DFT results

Within DFT (r2SCAN), Sc10C2NCl15 (space group P1) is found to have a cell length a of 7.054 angstrom, a b-axis lattice constant of 9.169 angstrom and a c of 9.500 angstrom.
Within TM, silicon-site gallium (Ga_Si) (next to 3 Fe, 1 Si and 5 Ti) in FeTi2Si2 (space group C2/m) (on 1 of 12 sublattice sites) (remark: doubtful: the average over energy may be far from the value at the Fermi level itself, and can even change the other way) is found to have a mean density of states in a window of roughly ±0.4 eV centred on E_F of 0.656 states/eV per atom.
Ge3Si11C2 (space group P1) was studied in DFT (r2SCAN), where its cell length a equals 3.655 angstrom, its b-axis lattice constant equals 6.386 angstrom and its c equals 12.71 angstrom.
The (100) surface of CeRh2Ge2 (space group I4/mmm) (6.2 Å thin film) was studied in HISS, where its mean density of states in a window of roughly ±0.2 eV centred on E_F equals 0.409 states/eV per atom, its spin polarization around the Fermi energy equals -7.81 % and its largest atomic spin magnetic moment equals 1.058 Bohr magnetons.